DFT results

Q: What does r2SCAN give for tetragonal Mg3BN3 (space group #123) (remark: By 300 K the gap moves by over half of itself, which is too much for a theory of second order)?
A: The hole Fröhlich polaron binding energy is 206 meV and the Fröhlich polaron binding energy Ep (electron) is 77 meV.

Q: What does r2SCAN give for tetragonal Na2Li(NH2)3 (space group #84)?
A: The optical permittivity ε_opt is 2.67, the ionic part of the relative permittivity is 13.0, the optical refractive index is 1.63, the optical anisotropy Δn is 0.020, the normal-incidence reflectance below the band gap is 0.058 and the electronic polarizability is 8.90 Å³ per formula unit.

Q: What does r²SCAN+rVV10 give for triclinic NbP2S6 (space group #1) (absolute temperature 300 K)?
A: The median phonon group velocity (heat-carrying modes, minimum-κ direction) is 1.6 km/s and the median τ of heat-carrying phonons along the direction of lowest κ is 25 ps.

Q: What does r2SCAN give for rhombohedral SrZr(BO3)2 (space group #148) (absolute temperature 600 K)?
A: The κL along a in a single 100 nm grain is 2.5 W m-1 K-1, the b-axis κph within one 100 nm crystallite is 2.5 W m-1 K-1 and the κL ∥ c (within one 100 nm grain) is 1.5 W m-1 K-1.

Q: What does HSE06 + spin-orbit coupling give for electrons in Zr2N2Se (space group P63/mmc)?
A: The Seebeck coefficient at 900 K and a carrier concentration of 1e+18 cm⁻³ is -581 μV/K, the Seebeck coefficient at 900 K and a carrier concentration of 1e+19 cm⁻³ is -388 μV/K, the Seebeck coefficient at 900 K and a carrier concentration of 1e+20 cm⁻³ is -199 μV/K and the Seebeck coefficient at 900 K and a carrier concentration of 1e+21 cm⁻³ is -66 μV/K.

Task: estimate the r2SCAN result for orthorhombic Cu2SiS3 (space group #36).
Answer: rms displacement u_rms of S along [100] at T = 298 K 0.087 Å, root mean square displacement (RMSD) of S along the crystallographic b axis at 298 K 0.087 Å and root mean square atomic displacement (S, ∥ c, 298 K) 0.086 Å

Q: What does r2SCAN give for tetragonal BaMg2GaSi (space group #107)?
A: The Drude plasma frequency is 3.7 eV, the square root of the mean-square Fermi velocity is 0.65 ×10⁶ m/s, the total DOS at the Fermi level (both spins) is 0.31 per eV per atom, the λe-ph is 0.26, the electron–phonon transport coupling constant λtr is 0.26 and the phonon energy ħω where cumulative λtr(ω) reaches λtr/2 is 14 meV.

Task: estimate the r2SCAN result for La6UO12 (space group R-3) (at 600 K).
Answer: cubic-to-harmonic force ratio in percent at classical thermal displacements 19, percentage contribution of four-phonon processes to the scattering of heat-carrying phonons 10 and percentage contribution of tunneling to thermal conductivity 24

Task: estimate the r2SCAN result for perovskite RbPdF3.
Answer: E_hull 0.0 meV/atom, cohesive energy 3.64 eV per atom and density 5.20 g cm⁻³
Experimentally, RbPdF3 (Pm-3m) has a density of 5.16 g/cm³ (cubic perovskite, single crystal, pycnometry).

Q: What does r2SCAN give for triclinic CeHf7O16 (space group #1)?
A: The Ce root mean square displacement (1D RMSD) at 298 K is 0.057 Å, the Hf root mean square displacement (1D RMSD) at 298 K is 0.055 Å and the O root mean square displacement (1D RMSD) at 298 K is 0.072 Å.

Q: What does r2SCAN give for orthorhombic Zn(OH)F (space group #62)?
A: The mean on-site interatomic force constant (IFC) for Zn is 160 N/m, the mean on-site interatomic force constant (IFC) for O is 403 N/m, the mean on-site interatomic force constant (IFC) for H is 277 N/m and the mean on-site interatomic force constant (IFC) for F is 85 N/m.

Task: estimate the r2SCAN result for orthorhombic SrLaAl3O7 (space group #35).
Answer: rms displacement u_rms of Al along [100] at T = 298 K 0.068 Å, root mean square displacement (RMSD) of Al along the crystallographic b axis at 298 K 0.067 Å, root mean square atomic displacement (Al, ∥ c, 298 K) 0.068 Å, rms displacement u_rms of O along [100] at T = 298 K 0.093 Å, root mean square displacement (RMSD) of O along the crystallographic b axis at 298 K 0.091 Å and root mean square atomic displacement (O, ∥ c, 298 K) 0.081 Å

Task: estimate the r²SCAN+rVV10 result for cubic ordered Hg0.75Zn0.25S (space group #215).
Answer: mean on-site interatomic force constant (IFC) for Hg 71 N/m, mean on-site interatomic force constant (IFC) for Zn 101 N/m and mean on-site interatomic force constant (IFC) for S 125 N/m

Task: estimate the r2SCAN result for tetragonal MgAu2O4 (space group #88).
Answer: E_hull 0.0 meV/atom, cohesive energy 3.81 eV per atom, density 9.66 g cm⁻³ and E_form (SOC) -0.996 eV per atom

Task: estimate the r2SCAN result for orthorhombic Ca2IrPdZn (space group #44).
Answer: electron-phonon resistivity at 300 K 14.0 μΩ cm

Q: What does r²SCAN + spin-orbit coupling give for negative charge carriers (e⁻) in rhombohedral CaBi2Te4 (space group #166) (remark: The undoped crystal's own electrons and holes change the coefficient by 10 μV/K or more up to 10¹⁸ per cm³ at 300 K, up to 10¹⁹ at 600 K and up to 10¹⁹ at 900 K, and the second set's often at heavier doping and lower temperature too. Those values hang on the gap, and on giving electrons and holes the same relaxation time. r2SCAN usually makes a gap too narrow. HSE06 gives these bands a gap of 0.16 eV)?
A: The Seebeck coefficient at 900 K and a carrier concentration of 1e+18 cm⁻³ is -56 μV/K, the Seebeck coefficient at 900 K and a carrier concentration of 1e+19 cm⁻³ is -90 μV/K and the Seebeck coefficient at 900 K and a carrier concentration of 1e+20 cm⁻³ is -129 μV/K.